Calculated properties

1. Sc2TaNbGe2 (P-4m2): r2SCAN meta-GGA K0 124 GPa